Calculated properties

At the r2SCAN+U level, NiMgF6 in P312 (temperature: 300) shows a four-phonon (4ph) share of scattering among the phonons responsible for heat transport at room temperature from the Peierls–Boltzmann equation in r2SCAN of 8 % and a Λ50 at room temperature (phonon BTE, r2SCAN) of 25.4 nm.
According to r2SCAN, rhombohedral perovskite lanthanum gallate (temperature: 300) has a four-phonon (4ph) share of scattering among the phonons responsible for heat transport at room temperature from the Peierls–Boltzmann equation in r2SCAN of 17 % and a Λ50 at room temperature (phonon BTE, r2SCAN) of 2.7 nm.
At the r2SCAN level, delafossite CuRhO2 in R-3m (temperature: 300) shows a four-phonon (4ph) share of scattering among the phonons responsible for heat transport at room temperature from the Peierls–Boltzmann equation in r2SCAN of 22 % and a Λ50 at room temperature (phonon BTE, r2SCAN) of 89.1 nm.
According to r2SCAN, IrPS in Pmn21 (temperature: 300) has a four-phonon (4ph) share of scattering among the phonons responsible for heat transport at room temperature from the Peierls–Boltzmann equation in r2SCAN of 2 % and a Λ50 at room temperature (phonon BTE, r2SCAN) of 220.4 nm.
According to r2SCAN, CuLuO2 in P63/mmc (temperature: 300) has a four-phonon (4ph) share of scattering among the phonons responsible for heat transport at room temperature from the Peierls–Boltzmann equation in r2SCAN of 11 % and a Λ50 at room temperature (phonon BTE, r2SCAN) of 173.8 nm.
At the r2SCAN level, Na3VO4 in Pmn21 (temperature: 300) shows a four-phonon (4ph) share of scattering among the phonons responsible for heat transport at room temperature from the Peierls–Boltzmann equation in r2SCAN of 19 % and a Λ50 at room temperature (phonon BTE, r2SCAN) of 20.4 nm.
At the r2SCAN level, Pa3LaO9 in P3m1 (temperature: 300) shows a four-phonon (4ph) share of scattering among the phonons responsible for heat transport at room temperature from the Peierls–Boltzmann equation in r2SCAN of 4 % and a Λ50 at room temperature (phonon BTE, r2SCAN) of 21.7 nm.
At the r2SCAN+D4 level, LiLaOI2 in P4/nmm (temperature: 300) shows a four-phonon (4ph) share of scattering among the phonons responsible for heat transport at room temperature from the Peierls–Boltzmann equation in r2SCAN of 13 % and a Λ50 at room temperature (phonon BTE, r2SCAN) of 13.5 nm.
According to r2SCAN, ordered NaNbTe0.5S1.5 in P3m1 (temperature: 300) has a four-phonon (4ph) share of scattering among the phonons responsible for heat transport at room temperature from the Peierls–Boltzmann equation in r2SCAN of 6 % and a Λ50 at room temperature (phonon BTE, r2SCAN) of 31.4 nm.
At the r2SCAN level, Tl2Cu2ZrSe4 in C2/m (temperature: 300) shows a four-phonon (4ph) share of scattering among the phonons responsible for heat transport at room temperature from the Peierls–Boltzmann equation in r2SCAN of 19 % and a Λ50 at room temperature (phonon BTE, r2SCAN) of 5.0 nm.
At the r2SCAN level, CaLiCl3 in C2/m (temperature: 300) shows a four-phonon (4ph) share of scattering among the phonons responsible for heat transport at room temperature from the Peierls–Boltzmann equation in r2SCAN of 22 % and a Λ50 at room temperature (phonon BTE, r2SCAN) of 8.8 nm.
According to r2SCAN, LiBiF4 in I41/a (temperature: 300) has a four-phonon (4ph) share of scattering among the phonons responsible for heat transport at room temperature from the Peierls–Boltzmann equation in r2SCAN of 13 % and a Λ50 at room temperature (phonon BTE, r2SCAN) of 22.6 nm.